First-principles data

K2CuAs in Cmcm, biaxially strained by -0.75% in the (001) plane
functional: PBE
CBM effective mass: 0.28 mₑ